Computed values

According to HSE06, Mg3TeO6 (space group R-3) (temperature: 300) has a lattice thermal conductivity along c at 300 K by the Boltzmann equation in HSE06 of 7.57 W/(m K).
At the r2SCAN level, TiFeCo2 (space group Fm-3m) shows a shear modulus of 104 GPa and a Young's modulus of 262 GPa.
At the AMSET without the carriers' screening of phonons (r²SCAN's bands fitted to HSE06's, with spin-orbit coupling) level, TaI4 (space group C2/m) shows a mobility of holes at 900 K by AMSET of 7 cm²/(V s), a peak power factor with holes at 900 K by AMSET of 6.6 μW/(cm K²), a Seebeck coefficient with 10¹⁹ holes per cm³ at 900 K by AMSET of 434 μV/K, a peak figure of merit with holes at 900 K for an assumed lattice of 0.50, a mobility of holes at 900 K by AMSET along the second-best axis of 3 cm²/(V s) and a rate at which polar phonons scatter holes in the pure crystal at 900 K of 214.7 per ps.
According to r2SCAN, cubic Mo3Ir (space group Pm-3n) has a shear modulus of 120 GPa and a Young's modulus of 317 GPa.
According to r²SCANh, double perovskite Ba2LuSbO6 has a net magnetic moment of 0.0 μB/atom.
Experimentally, CaO (Fm-3m) has a thermal conductivity of 14 W/(m K) (ceramic, pore-free). At the Boltzmann equation in r²SCAN+rVV10 level, CaO shows a share of the lattice thermal conductivity that is tunnelling between modes at 300 K by the Boltzmann equation in r2SCAN of 0.49 %, a ratio of the best direction's lattice thermal conductivity to the worst's at 300 K by the Boltzmann equation in r2SCAN of 1.00, a lattice thermal conductivity in its worst direction at 300 K by the Boltzmann equation in r2SCAN of 31.83 W/(m K), a mean width of the phonons, as a share of their frequency, in r2SCAN with dispersion forces at 300 K of 1.4 % and a mean lattice thermal conductivity in r2SCAN with dispersion forces at 300 K of 31.83 W/(m K).
At the derived from AMSET without the carriers' screening of phonons (r²SCAN's bands fitted to HSE06's, with spin-orbit coupling), and from the phonons' Boltzmann equation (r²SCAN+rVV10) level, cubic Zn4Se3S (space group P-43m) (temperature: 600, bands: hse06, carriers: holes, doping: 19) shows a peak figure of merit with holes at 600 K for the lattice scaled from 300 K of 0.079.
At the r2SCAN level, CsCl-type MgTl shows a bulk modulus of 41 GPa.